We ran r²SCAN+rVV10 on Rh(111) + 16.1 S/nm² (adsorbed on the bare surface) (0.75 nm² supercell) (remark: a rebuilt layer, which a real surface needn't reach; from a provisional projection; r2SCAN+rVV10's magnetism here may be an artefact) and found that its mean Rh–Rh back-bond ICOHP before modification (intact bonds, lifted surface Rh bonded to 3 added S) is -1.31 eV and its bond-averaged ICOHP of the back bonds to Rh left intact by the modification (modified surface, outwardly displaced surface Rh bound to 3 added S) is -0.77 eV.